DFT results

| Crystal | Space group | System | Functional | Remark | Result |
|---|---|---|---|---|---|
| SnZnSSe | - | Br(Se) center in a sheet, 11.1% Br | DFT-PBEsol | doubtful | M_tot per cell 0.500 μ_B; maximum atom-resolved spin moment 0.026 μ_B |
| CsAg3Se2 | C2/m | - | DFT-HSE06 | - | theoretical largest energy gap near the Fermi level 0.988 eV; theoretical energy of the lowest unoccupied state relative to the highest occupied state 0.988 eV |
| Sn3Si5Ge8 | I-4 | Al substituting for Si (site 3 of 3), 1 in 10 | DFT-r2SCAN | - | length of lattice vector a 5.774 angstrom; c 22.99 angstrom; ⟨dNN⟩ (dopant site, 4-fold coordination) 2.482 angstrom; change in cell volume per atom 0.746 % |
| Cu4As(110) | I4/m | 4.1 Å film | N12 | - | density of states N(E) averaged over approximately EF ± 0.2 eV 0.565 states/eV per atom |
| PtAl8 | I4/mmm | Ni(Pt) center, 1 in 8 | MACE-MPA-0 (machine-learned potential) | - | ΔE_sub 1.07 eV |
| Cd2Mg5ZnTe8 | Amm2 | - | DFT (LDA) | doubtful: it includes the strain energy of another functional's geometry | ΔHf -0.64 eV per atom |
| Al5NAs4 | Cm | - | PET-MAD-S 1.6 (machine-learned potential) | - | volume per atom 19.7 Å³ per atom |
| MgAg2GeS4(100) | I-4 | 8.5 Å film | DFT-PBEsol | - | surface formation energy 0.63 J/m2 |
| MnFeBr4 | R-3m | neutral Vac(Br) center (next to 3 Fe), 24-atom cell | rVV10 | doubtful: the cell, or its vacuum, may be too small for this result | density of states N(E) averaged over approximately EF ± 0.4 eV 0.254 states/eV per atom |
| PtAg | Pmmn | (010) surface, 4.7 Å film | DFT (LDA) | doubtful: it includes the strain energy of another functional's geometry | surface formation energy 1.75 J/m2 |
| ScCoBN | P4/nmm | neutral Vac(N) center, 32-atom cell, from the pure elements | DFT-PBEsol | - | defect formation energy 3.20 eV |
| KCd2Zn2As3 | R-3m | (11-20) surface, 6.3 Å film | HSE12 | doubtful: it includes the strain energy of another functional's geometry | surface formation energy 0.49 J/m2 |